{"formula": "Rh4Ni", "sg": "R-3m", "xc": "MACE-MPA-0 (machine-learned potential)", "ΔHf [eV/atom]": 0.03}